First-principles data

RuPbTeO6 (P312), neutral interstitial Li, supercell size: 27 atoms, reference: pure elements by MACE-MPA-0 (machine-learned potential) → energy of formation -2.08 eV
HgZn4SeTe4 (Cm), (010) surface, 6.4 Å film by HSE06 hybrid DFT → electron affinity 3.40 eV
In2SeS (P3m1), neutral S self-interstitial, calculated in a cell of 36 atoms by r²SCAN+D3(BJ) → largest displacement magnitude among host-lattice atoms 0.840 Å
intermetallic Y5Pd4Ga (P4/mmm) by BEEF-vdW → electronic DOS in a window of about ±0.2 eV centered on the Fermi energy 0.620 states/eV per atom
barium tin telluride (Ba2SnTe3) (C2/c) by r2SCAN meta-GGA → atomic volume 41.1 Å^3/atom
(001) CrLiGe2O6 surface (C2/c), 5.1 Å thick layer by LDA+U → magnetization M 0.30 μB per atom
Y4FeGa12 (Im-3m), neutral Ga vacancy (5-fold site), 34-atom cell by r²SCAN+rVV10 (remark: doubtful) → total magnetic moment per cell 4.64 μ_B
intermetallic IrCo2Al, thin film exposing the (110) face, around 7 Å in thickness by DFT-LDA → magnetization M 0.16 μB per atom
intermetallic Hf4ZnGa (P4/mcc), Cd replacing Ga, 1 of 4 replaced by r2SCAN meta-GGA → substitution energy E_sub 1.95 eV
hafnium indium nitride (Hf2InN) (R-3m), O replacing N, 1 of 7 replaced by DFT (PBEsol) → substitution energy E_sub -0.59 eV
nickel aluminum arsenide (Ni5AlAs) (P4/mmm), neutral missing Ni atom (10-fold site), calculated in a cell of 28 atoms by r2SCAN meta-GGA → electronic DOS in a window of about ±0.4 eV centered on the Fermi energy 0.399 states/eV per atom
Zn8SeTe7 (P3m1), neutral Te vacancy (site 2 of 7), 48-atom cell by r2SCAN meta-GGA → avg. 1NN radial relaxation around the defect (+ outward, − inward) -0.121 Å, largest displacement magnitude among host-lattice atoms 1.260 Å